First-principles data

formula; symmetry; system; method; result
BaSb2B2O7; R32; (0001) surface; r2SCAN+rVV10; "CBM depth below vacuum (semi-local functional) 3.43 eV; ionization potential (semilocal DFT) 6.30 eV"
Cu₄Si; I4/m, no. 87; -; GGA-PBEsol; B_0 169 GPa
La₂MoO₆(103) surface; I4̄2m, no. 121; -; r²SCAN; valence band maximum below the vacuum level 6.65 eV
Ge₂N₆Sr₅; P2₁2₁2₁, no. 19; -; r²SCAN; heat of formation -0.79 eV atom⁻¹
AuGeSm; P6₃mc, no. 186; -; r²SCAN; atomic volume 21.9 Å³ per atom
Cu₂Ge₂Y; I4/mmm, no. 139; -; r²SCAN; atomic volume 16.7 Å³ per atom
β-CdP2; P43212; interstitial Ca; r2SCAN, against HSE06's band edges; "donor ionization energy 0.51 eV; energy separation between the deepest defect level and the nearest band edge 0.51 eV"
Y2Mn2O7; Fd-3m; -; r2SCAN+rVV10; "G 123 GPa; Young modulus 310 GPa"